Formula & Space group & System & Functional & Remark & Result \\
\hline
tetragonal CdPt$_{2}$Al & P4/mmm, no. 123 & same cell size and shape as MgPt$_{2}$Al & SevenNet-l3i5 (machine-learned potential) & - & elastic modulus C$_{44}$ 43.17 GPa; ν$_{H}$ 0.423; longitudinal sound velocity v$_{l}$ (polycrystalline) 4.201 km/s; v$_{t}$ (polycrystal) 1.534 km/s; elastic Debye temperature θ$_{D}$ 209.0 K \\
tetragonal Hf$_{2}$CrIr$_{2}$CuGa$_{2}$ & P$\bar{4}$m2, no. 115 & - & MACE-MPA-0 (machine-learned potential) & - & elastic modulus C$_{44}$ 22.41 GPa; ν$_{H}$ 0.424; longitudinal sound velocity v$_{l}$ (polycrystalline) 4.057 km/s; v$_{t}$ (polycrystal) 1.474 km/s; elastic Debye temperature θ$_{D}$ 199.7 K \\
tetragonal HfZr$_{4}$Hg & P4/mmm, no. 123 & - & PET-OMat-S (machine-learned potential) & - & elastic modulus C$_{44}$ 54.92 GPa; ν$_{H}$ 0.355; longitudinal sound velocity v$_{l}$ (polycrystalline) 3.759 km/s; v$_{t}$ (polycrystal) 1.781 km/s; elastic Debye temperature θ$_{D}$ 211.0 K \\
CaLi & Pm-3m & - & HSE06 & - & elastic modulus C$_{44}$ 10.73 GPa; ν$_{H}$ 0.262; longitudinal sound velocity v$_{l}$ (polycrystalline) 4.869 km/s; v$_{t}$ (polycrystal) 2.764 km/s; elastic Debye temperature θ$_{D}$ 286.8 K \\
rhombohedral Co$_{3}$Cu$_{2}$ & R$\bar{3}$m, no. 166 & - & EAM (force field) & - & elastic modulus C$_{44}$ 48.73 GPa; ν$_{H}$ 0.325; longitudinal sound velocity v$_{l}$ (polycrystalline) 5.041 km/s; v$_{t}$ (polycrystal) 2.567 km/s; elastic Debye temperature θ$_{D}$ 380.2 K \\
tetragonal Ru$_{2}$AgNiAl$_{4}$ & P4mm, no. 99 & - & PET-OMat-S (machine-learned potential) & - & elastic modulus C$_{44}$ 82.19 GPa; ν$_{H}$ 0.299; longitudinal sound velocity v$_{l}$ (polycrystalline) 5.663 km/s; v$_{t}$ (polycrystal) 3.031 km/s; elastic Debye temperature θ$_{D}$ 418.5 K \\
TaRuGe & P-6m2 & - & PET-OMAD-S (machine-learned potential) & - & elastic modulus C$_{44}$ 56.72 GPa; ν$_{H}$ 0.346; longitudinal sound velocity v$_{l}$ (polycrystalline) 4.957 km/s; v$_{t}$ (polycrystal) 2.403 km/s; elastic Debye temperature θ$_{D}$ 325.7 K \\
YPo & P63/mmc & - & PET-MAD-S 1.6 (machine-learned potential) & - & elastic modulus C$_{44}$ 30.48 GPa; ν$_{H}$ 0.271; longitudinal sound velocity v$_{l}$ (polycrystalline) 3.417 km/s; v$_{t}$ (polycrystal) 1.916 km/s; elastic Debye temperature θ$_{D}$ 201.0 K \\
HgAlSbSe & R3m & - & r²SCAN & - & elastic modulus C$_{44}$ 21.30 GPa; ν$_{H}$ 0.300; longitudinal sound velocity v$_{l}$ (polycrystalline) 3.675 km/s; v$_{t}$ (polycrystal) 1.966 km/s; elastic Debye temperature θ$_{D}$ 211.7 K \\
tetragonal CrRhAu & P4/nmm, no. 129 & - & MACE-MPA-0 (machine-learned potential) & not the ground state & elastic modulus C$_{44}$ 49.27 GPa; ν$_{H}$ 0.345; longitudinal sound velocity v$_{l}$ (polycrystalline) 4.118 km/s; v$_{t}$ (polycrystal) 2.001 km/s; elastic Debye temperature θ$_{D}$ 268.5 K \\
trigonal ZrP$_{2}$O$_{6}$H$_{2}$ & P$\bar{3}$m1, no. 164 & same cell size and shape as ZrP$_{2}$O$_{6}$F$_{2}$ & SevenNet-0+D3(BJ) (machine-learned potential) & - & elastic modulus C$_{44}$ 11.31 GPa; ν$_{H}$ 0.228 \\
hexagonal Ti$_{4}$InN$_{2}$S & P$\bar{6}$m2, no. 187 & - & PET-OMat-S (machine-learned potential) & - & elastic modulus C$_{44}$ 103.8 GPa; ν$_{H}$ 0.235; longitudinal sound velocity v$_{l}$ (polycrystalline) 6.885 km/s; v$_{t}$ (polycrystal) 4.051 km/s; elastic Debye temperature θ$_{D}$ 562.3 K \\
tetragonal CdAc$_{2}$O$_{4}$ & I4/mmm, no. 139 & same cell size and shape as MgAc$_{2}$O$_{4}$ & SevenNet-0 (machine-learned potential) & - & elastic modulus C$_{44}$ 32.88 GPa; ν$_{H}$ 0.367; longitudinal sound velocity v$_{l}$ (polycrystalline) 4.899 km/s; v$_{t}$ (polycrystal) 2.245 km/s; elastic Debye temperature θ$_{D}$ 305.4 K \\
hexagonal HfCuSi & P6$_{3}$/mmc, no. 194 & - & PET-OMat-S (machine-learned potential) & - & elastic modulus C$_{44}$ 100.1 GPa; ν$_{H}$ 0.272; longitudinal sound velocity v$_{l}$ (polycrystalline) 4.969 km/s; v$_{t}$ (polycrystal) 2.780 km/s; elastic Debye temperature θ$_{D}$ 369.0 K \\
rhombohedral LiClF$_{6}$ & R$\bar{3}$, no. 148 & - & PET-MAD-S 1.6+D3(BJ) (machine-learned potential) & - & elastic modulus C$_{44}$ 9.87 GPa; ν$_{H}$ 0.285; longitudinal sound velocity v$_{l}$ (polycrystalline) 3.357 km/s; v$_{t}$ (polycrystal) 1.841 km/s; elastic Debye temperature θ$_{D}$ 261.4 K \\
tetragonal Cs$_{2}$CuAuCl$_{2}$Br$_{4}$ & I4/mmm, no. 139 & - & MACE-MPA-0 (machine-learned potential) & - & elastic modulus C$_{44}$ 1.76 GPa; ν$_{H}$ 0.344; longitudinal sound velocity v$_{l}$ (polycrystalline) 2.018 km/s; v$_{t}$ (polycrystal) 0.983 km/s; elastic Debye temperature θ$_{D}$ 100.8 K \\
rhombohedral Ca$_{4}$SrTe$_{5}$ & R$\bar{3}$m, no. 166 & - & PET-MAD-S 1.6 (machine-learned potential) & - & elastic modulus C$_{44}$ 30.08 GPa; ν$_{H}$ 0.242; longitudinal sound velocity v$_{l}$ (polycrystalline) 4.058 km/s; v$_{t}$ (polycrystal) 2.366 km/s; elastic Debye temperature θ$_{D}$ 242.4 K \\
tetragonal PdAu$_{6}$Ga & I4/mmm, no. 139 & - & PET-OMat-S (machine-learned potential) & - & elastic modulus C$_{44}$ 14.47 GPa; ν$_{H}$ 0.448; longitudinal sound velocity v$_{l}$ (polycrystalline) 3.031 km/s; v$_{t}$ (polycrystal) 0.931 km/s; elastic Debye temperature θ$_{D}$ 122.0 K \\
trigonal In$_{5}$GaAs$_{4}$Sb$_{2}$ & P3m1, no. 156 & - & PBEsol & - & elastic modulus C$_{44}$ 21.77 GPa; ν$_{H}$ 0.289; H$_{V}$ (empirical estimate) 3.785 GPa; longitudinal sound velocity v$_{l}$ (polycrystalline) 3.889 km/s; v$_{t}$ (polycrystal) 2.116 km/s; elastic Debye temperature θ$_{D}$ 227.9 K \\
tetragonal Fe$_{7}$Pd & I4/mmm, no. 139 & - & EAM (force field) & - & elastic modulus C$_{44}$ 111.0 GPa; ν$_{H}$ 0.314; longitudinal sound velocity v$_{l}$ (polycrystalline) 5.676 km/s; v$_{t}$ (polycrystal) 2.958 km/s; elastic Debye temperature θ$_{D}$ 430.4 K \\
trigonal TiSi$_{3}$NbC$_{5}$ & P3m1, no. 156 & - & MACE-MPA-0 (machine-learned potential) & - & elastic modulus C$_{44}$ 41.37 GPa; ν$_{H}$ 0.330; longitudinal sound velocity v$_{l}$ (polycrystalline) 8.429 km/s; v$_{t}$ (polycrystal) 4.244 km/s; elastic Debye temperature θ$_{D}$ 622.9 K \\
MgPtSn & F-43m & - & rVV10 & - & elastic modulus C$_{44}$ 29.55 GPa; ν$_{H}$ 0.350; longitudinal sound velocity v$_{l}$ (polycrystalline) 3.794 km/s; v$_{t}$ (polycrystal) 1.821 km/s; elastic Debye temperature θ$_{D}$ 217.7 K \\
tetragonal VZn$_{5}$Ag$_{2}$ & I4/mmm, no. 139 & - & PET-OMat-S (machine-learned potential) & - & elastic modulus C$_{44}$ 51.89 GPa; ν$_{H}$ 0.306; longitudinal sound velocity v$_{l}$ (polycrystalline) 4.285 km/s; v$_{t}$ (polycrystal) 2.265 km/s; elastic Debye temperature θ$_{D}$ 303.7 K \\
trigonal disodium hexafluorotitanate (Na$_{2}$TiF$_{6}$) & P$\bar{3}$1m, no. 162 & - & PET-MAD-S 1.6 (machine-learned potential) & - & elastic modulus C$_{44}$ 38.56 GPa; ν$_{H}$ 0.281; longitudinal sound velocity v$_{l}$ (polycrystalline) 5.292 km/s; v$_{t}$ (polycrystal) 2.923 km/s; elastic Debye temperature θ$_{D}$ 415.8 K \\